Calculated properties

With vdW-DF-C09, we obtain for SrLiCuO₂ [Imma, #74] (1/1 superlattice) a CBM effective mass of 0.84 m_0.
Calculations on PbO [Pmn2₁, #31] with GLLB-SC (remark: doubtful) yield a CBM effective mass of 0.34 m_0.